At the Boltzmann equation in r²SCAN+rVV10 level, ordered Mg0.5Cd0.25Zn0.25Se (space group I-42m) shows a relative coherence contribution to the lattice thermal conductivity at room temperature (BTE, r2SCAN) of 1.30 %, a ratio of largest to smallest principal lattice thermal conductivity at room temperature from the phonon Boltzmann equation at the r²SCAN level of 1.21, a lattice thermal conductivity along the least conductive direction at room temperature (BTE, r2SCAN) of 6.27 W m-1 K-1, a r2SCAN BTE mode-averaged phonon linewidth normalized by frequency at room temperature of 0.92 % and an isotropically averaged lattice contribution to the thermal conductivity at room temperature (vdW-corrected r2SCAN) of 7.16 W m-1 K-1.
At the Boltzmann equation in r²SCAN level, In2SnTe (space group I-42d) shows a relative coherence contribution to the lattice thermal conductivity at room temperature (BTE, r2SCAN) of 2.16 % and a r2SCAN BTE mode-averaged phonon linewidth normalized by frequency at room temperature of 1.88 %.
At the Boltzmann equation in r²SCAN level, Bi6CoO12 (space group P-1) shows a relative coherence contribution to the lattice thermal conductivity at room temperature (BTE, r2SCAN) of 53.00 % and a r2SCAN BTE mode-averaged phonon linewidth normalized by frequency at room temperature of 6.40 %.
At the Boltzmann equation in r²SCAN+rVV10 level, chalcopyrite ZnGeSb2 (space group I-42d) shows a relative coherence contribution to the lattice thermal conductivity at room temperature (BTE, r2SCAN) of 0.85 %, a ratio of the largest to the smallest principal lattice thermal conductivity at room temperature in r2SCAN with van der Waals interactions of 1.04, a vdW-corrected r2SCAN phonon thermal conductivity κph in the direction of poorest heat conduction at room temperature of 16.27 W m-1 K-1, a mean fractional phonon linewidth ⟨Γ/ω⟩ at room temperature from vdW-corrected r²SCAN of 0.6 % and an average κL at room temperature (BTE, r2SCAN) of 16.73 W m-1 K-1.
According to Boltzmann equation in r²SCAN, Li2GeS3 (space group Cmc21) has a relative coherence contribution to the lattice thermal conductivity at room temperature (BTE, r2SCAN) of 2.77 %, a ratio of largest to smallest principal lattice thermal conductivity at room temperature from the phonon Boltzmann equation at the r²SCAN level of 1.47, a lattice thermal conductivity along the least conductive direction at room temperature (BTE, r2SCAN) of 5.32 W m-1 K-1, a r2SCAN BTE mode-averaged phonon linewidth normalized by frequency at room temperature of 1.46 % and an average κL at room temperature (BTE, r2SCAN) of 6.44 W m-1 K-1.
At the Boltzmann equation in r²SCAN level, Ba2YGaTe5 (space group Cmc21) shows a relative coherence contribution to the lattice thermal conductivity at room temperature (BTE, r2SCAN) of 8.65 %, a ratio of largest to smallest principal lattice thermal conductivity at room temperature from the phonon Boltzmann equation at the r²SCAN level of 4.38, a lattice thermal conductivity along the least conductive direction at room temperature (BTE, r2SCAN) of 0.51 W m-1 K-1, a mode-averaged phonon linewidth normalized by frequency at room temperature with the r2SCAN meta-GGA of 1.8 % and an average κL at room temperature (BTE, r2SCAN) of 1.17 W m-1 K-1.
At the Boltzmann equation in r²SCAN level, CaAl2O4 (space group Cmcm) shows a relative coherence contribution to the lattice thermal conductivity at room temperature (BTE, r2SCAN) of 17.63 %, a ratio of largest to smallest principal lattice thermal conductivity at room temperature from the phonon Boltzmann equation at the r²SCAN level of 2.15, a lattice thermal conductivity along the least conductive direction at room temperature (BTE, r2SCAN) of 3.37 W m-1 K-1, a r2SCAN BTE mode-averaged phonon linewidth normalized by frequency at room temperature of 4.93 %, an average κL at room temperature (BTE, r2SCAN) of 5.20 W m-1 K-1 and a r2SCAN orientationally averaged lattice thermal conductivity κ_lat for 20 nm grains at room temperature of 3.95 W m-1 K-1.
According to Boltzmann equation in r²SCAN+rVV10, ordered MgSn0.5Ge0.5P2 (space group I-4) has a relative coherence contribution to the lattice thermal conductivity at room temperature (BTE, r2SCAN) of 0.60 %, a ratio of the largest to the smallest principal lattice thermal conductivity at room temperature in r2SCAN with van der Waals interactions of 1.09, a vdW-corrected r2SCAN phonon thermal conductivity κph in the direction of poorest heat conduction at room temperature of 16.93 W m-1 K-1, a mean fractional phonon linewidth ⟨Γ/ω⟩ at room temperature from vdW-corrected r²SCAN of 0.8 % and an average κL at room temperature (BTE, r2SCAN) of 17.42 W m-1 K-1.
According to Boltzmann equation in r²SCAN, BaCaO2 (space group Pnma) has a relative coherence contribution to the lattice thermal conductivity at room temperature (BTE, r2SCAN) of 9.68 %, a ratio of largest to smallest principal lattice thermal conductivity at room temperature from the phonon Boltzmann equation at the r²SCAN level of 1.51, a smallest principal value of the lattice thermal conductivity tensor at room temperature calculated with the r²SCAN functional of 3.09 W m-1 K-1, a r2SCAN BTE mode-averaged phonon linewidth normalized by frequency at room temperature of 2.85 % and an average κL at room temperature (BTE, r2SCAN) of 3.69 W m-1 K-1.
According to Boltzmann equation in r²SCAN, half-Heusler TiPdSn (space group F-43m) has a relative coherence contribution to the lattice thermal conductivity at room temperature (BTE, r2SCAN) of 0.49 %, a ratio of largest to smallest principal lattice thermal conductivity at room temperature from the phonon Boltzmann equation at the r²SCAN level of 1.00, a lattice thermal conductivity along the least conductive direction at room temperature (BTE, r2SCAN) of 14.55 W m-1 K-1, a r2SCAN BTE mode-averaged phonon linewidth normalized by frequency at room temperature of 0.57 % and an average κL at room temperature (BTE, r2SCAN) of 14.55 W m-1 K-1.
At the Boltzmann equation in r²SCAN level, RaCa2Y6O12 (space group P-6) shows a relative coherence contribution to the lattice thermal conductivity at room temperature (BTE, r2SCAN) of 13.67 %, a r2SCAN BTE mode-averaged phonon linewidth normalized by frequency at room temperature of 2.97 % and an average lattice thermal conductivity at room temperature (r2SCAN) of 3.94 W m-1 K-1.
According to Boltzmann equation in r²SCAN+rVV10, YZnAsO (space group P4/nmm) has a relative coherence contribution to the lattice thermal conductivity at room temperature (BTE, r2SCAN) of 2.81 %, a ratio of largest to smallest principal lattice thermal conductivity at room temperature from the phonon Boltzmann equation at the r²SCAN level of 2.05, a lattice thermal conductivity along the least conductive direction at room temperature (BTE, r2SCAN) of 3.44 W m-1 K-1, a r2SCAN BTE mode-averaged phonon linewidth normalized by frequency at room temperature of 2.21 % and an isotropically averaged lattice contribution to the thermal conductivity at room temperature (vdW-corrected r2SCAN) of 5.83 W m-1 K-1.